Calculated properties

orthorhombic Cu2GeS2Se (Imm2), tin substituting for germanium, substituted fraction x = 1/5 by HSE06 => density of states within about 0.4 eV of the Fermi level 0.008 states/eV per atom
rhombohedral In5AlAs6 (indium aluminum arsenide) (R3) by PET-OMAD-S (machine-learned potential) => elastic constant C44 22.04 GPa, Poisson's ratio (Hill average) 0.300, Vickers hardness (empirical estimate) 3.853 GPa, longitudinal speed of sound in a polycrystal 4.092 km/s, transverse speed of sound in a polycrystal 2.188 km/s, elastic Debye temperature 241.7 K
La-Au-Zn compound La3AuZn2, (110)-oriented slab, approximately 8 Å thick by HSE06 => theoretical band gap 0.00 eV
HfSTe (Pm), sheet, 2 layers by MVS => ionization potential 5.19 eV
HfSn2S6 (hafnium tin sulfide), indium substituting for tin in a sheet, substituted fraction x = 1/8 by PBEsol => work function 6.79 eV
trigonal SnPtSe4 (tin platinum selenide) (P-3m1), aluminum substituting for platinum, 25% Al doping by r2SCAN+D3(BJ) => lattice constant a 3.772 Å, mean distance from the doped site to its 6 nearest neighbours 2.560 Å, change in volume per atom -0.347 %
tetragonal Pt5TlP (platinum thallium phosphide) (P4/mmm), neutral thallium antisite on the platinum site (11-fold site), pure-element reservoirs, 28-atom supercell by PBEsol => defect formation energy 2.39 eV
Ir2Ni3 (R-3m), (10-11) surface, 6.8 Å film by PET-OMat-S (machine-learned potential) => surface energy 2.39 J/m²
tetragonal V-Pd-Cu compound VPd3Cu2(101) surface (P4/mmm), 13.2 Å thick film by HSE06 => work function 4.42 eV
monoclinic MgBeCd4Zn2Te8 (Cm) by optPBE-vdW (remark: doubtful: it includes the strain energy of another functional's geometry) => energy of formation -0.46 eV per atom
Y2CoSi2 (C2/m), (010) surface, 4.1 Å film by PBEsol => density of states within about 0.2 eV of the Fermi level 0.861 states/eV per atom, spin polarisation near the Fermi level 13.78 %, largest spin moment on one atom 0.059 μB
monoclinic KLiZnTe2 (potassium lithium zinc telluride) (C2/m) by HSE12 => theoretical smallest direct gap 2.650 eV